Computed values

HSE06@PBE gives Ga2SeS in P3m1 a theoretical direct gap Eg,dir of 2.021 eV. HSE06@PBE gives ordered W0.25Mo0.75Se2 in Pmm2 a theoretical direct gap Eg,dir of 1.585 eV.